First-principles data

| crystal | symmetry | system | method | remark | direction-averaged hole mass mh (harmonic mean) [m_e] |
|---|---|---|---|---|---|
| ScB5N6 | P-62m | on the lattice of AlB5N6 | rev-vdW-DF2 | doubtful | 1.978 |
| Hf1 O8 Si3 | C2, monoclinic | - | GGA-PBE | doubtful | 4.870 |